Mg3Ti2B2O4 in R-3m; r2SCAN; formation energy -2.4 eV per atom
CoPdTe4 (cobalt palladium telluride) in C2/m; r2SCAN+rVV10; volume 24 Å³ per atom
Cl9PTe in P4/n; r2SCAN+D4; density 2.48 g/cm³; energy above competing phases 18 meV/atom
KNbN2 (potassium niobium nitride) in P41212; r2SCAN; net magnetic moment 0.0 μB per atom
B2 ClNa; r2SCAN+rVV10; lowest optical vibration 109 cm⁻¹; highest vibration at Γ, with the longitudinal shift 239 cm⁻¹; frequency of Na in step with its own copies 128 cm⁻¹
Li5TiN3 (lithium titanium nitride) in Imm2; r2SCAN; volume 9 Å³ per atom
BaPb2S3 (barium lead sulfide) in P-3m1; r2SCAN+rVV10; density 6.34 g/cm³; energy above competing phases 19 meV/atom; cohesive energy 4.19 eV/atom
Cs2TlVO4 in Imm2; HSE06; theoretical band gap 4.7 eV
PdAlO2 (palladium aluminum oxide) in R-3m; linear response in PBEsol; electron-phonon coupling λ 0.06
Hf-Zr compound HfZr in Pmma; r2SCAN; net magnetic moment 0.0 μB per atom
Bi(TeO3)F in P21; r2SCAN+D4; static dielectric constant 20
B2CNi2Sc in I4/mmm; r2SCAN; formation energy -0.5 eV per atom
Cl4I3O4Tb5 in P3; r2SCAN+rVV10 (remark: 4f levels left out); theoretical band gap 3.3 eV
Cl2I4Rb2Te in I4/mmm; r2SCAN; volume 41 Å³ per atom
Sc-Ga-Sn compound Sc2Ga5Sn in P4/mmm; r2SCAN; net magnetic moment 0.0 μB per atom
W-Os-Be compound WOsBe in Ima2; linear response in PBEsol; electron-phonon coupling λ 0.53